Simulation summary

orthorhombic Pd5Ni5Fe2 [Pmm2], Pmm2 ordering, 67% unlike pairs by BEEF-vdW (remark: doubtful: it includes the strain energy of another functional's geometry) -> relative energy vs. the Pmmm ordering with 67% heteroatomic pairs 2.661 meV per atom